Calculated properties

When a sheet of α-SnO (P4/nmm) (3 layers) is calculated with LDA, the electron affinity is 4.04 eV. Experimentally, SnO (P4/nmm) has an electron affinity of 3.8 eV (printed film about 4 nm thick, UPS).
When a (001)-oriented surface of rutile F₂Mg (P4₂/mnm, No. 136) (thickness t = 10.7 Å) is calculated with r2SCAN, the electron affinity is 1.32 eV.